At the PBEsol level, a C dopant on an O site (site 3 of 4) in LaO6SrTi2 (space group Pmn21) (1/24 substitution) shows a density of states N(E) averaged over approximately E_F ± 0.4 eV of 0.207 states/eV per atom.

At the HSE06 level, Mo2Ir3Co3 (space group P-6m2) shows a density of states N(E) averaged over approximately E_F ± 0.4 eV of 0.394 states/eV per atom, a spin polarization ratio near the Fermi energy of -7.59 % and a highest spin magnetic moment among all atomic sites of 2.019 Bohr magnetons.

At the r²SCAN+SOC level, a neutral B interstitial in Hf4CuGa (space group P4/mcc) (24-atom cell) shows a density of states N(E) averaged over approximately E_F ± 0.4 eV of 0.904 states/eV per atom.

According to HSE06, a neutral C vacancy in Sc4CN (space group P2/m) (24-atom cell) has a density of states N(E) averaged over approximately E_F ± 0.4 eV of 0.621 states/eV per atom.

At the MS-PBEl level, an O dopant on a N site in cubic antiperovskite NNi3Zn (1/8 substitution) shows a density of states N(E) averaged over approximately E_F ± 0.4 eV of 0.668 states/eV per atom.

According to r2SCAN, HoCu2In (space group Fm-3m) has a density of states N(E) averaged over approximately E_F ± 0.4 eV of 0.798 states/eV per atom, a spin polarization ratio near the Fermi energy of -58.45 % and a highest spin magnetic moment among all atomic sites of 3.970 Bohr magnetons.

At the LAK level, A15 V3Sn (space group Pm-3n) shows a density of states N(E) averaged over approximately E_F ± 0.4 eV of 1.217 states/eV per atom.

According to MS0, Nb substituting for Ta in Zr2TaMoC4 (space group P1) (1 in 4) (remark: doubtful: the cells may differ in a second way, such as a distortion that only some of them made, so their differences needn't come from the stated change) has a density of states N(E) averaged over approximately E_F ± 0.4 eV of 0.320 states/eV per atom.

At the HSE06 level, Ta3W5 (space group Im-3m) shows a density of states N(E) averaged over approximately E_F ± 0.4 eV of 0.472 states/eV per atom.

At the GFN1-xTB (tight binding) level, a neutral Ge vacancy (site 2 of 2) in Si3CGe2 (space group P3m1) (24-atom cell) shows a density of states N(E) averaged over approximately E_F ± 0.4 eV of 0.338 states/eV per atom.

According to SOGGA, Cu2Pd9Zn (space group P4/mmm) has a density of states N(E) averaged over approximately E_F ± 0.4 eV of 0.938 states/eV per atom.

At the r2SCAN level, a Mo dopant on a Nb site in FeNb4P (space group P4/mcc) (1/16 substitution) shows a density of states N(E) averaged over approximately E_F ± 0.4 eV of 0.870 states/eV per atom.

According to PBEsol, an O dopant on a B site in AlB2-type titanium diboride (1/16 substitution) has a density of states N(E) averaged over approximately E_F ± 0.4 eV of 0.260 states/eV per atom.

At the r2SCAN level, a neutral Ni antisite on the Fe site (next to 2 Co, 4 Fe, 5 Ni and 1 Pd) in Co2Fe6Ni3Pd (space group P2/m) (24-atom simulation cell) shows a density of states N(E) averaged over approximately E_F ± 0.4 eV of 0.733 states/eV per atom, a spin polarization ratio near the Fermi energy of -63.18 %, a total spin moment per cell of 43.03 Bohr magnetons and a highest spin magnetic moment among all atomic sites of 2.959 Bohr magnetons.

At the r2SCAN level, Hf6InPbZn4 (space group I4/mmm) shows a density of states N(E) averaged over approximately E_F ± 0.4 eV of 0.682 states/eV per atom, a VRH shear modulus G of 49.79 GPa, a VRH Young's modulus of 129.6 GPa, a largest normal-mode wavenumber at the simulation cell's Brillouin-zone center of 190.6 cm⁻¹, a mixing energy relative to Hf3Zn2In and Hf3Zn2Pb in the P4/mmm structure of -0.991 meV atom⁻¹ and a Poisson's ratio (Voigt–Reuss–Hill average) of 0.301.

According to AM05, a neutral Ti antisite on the Cu site in CuPdRhTi (space group Pmmm) (32-atom simulation cell) has a density of states N(E) averaged over approximately E_F ± 0.4 eV of 0.587 states/eV per atom.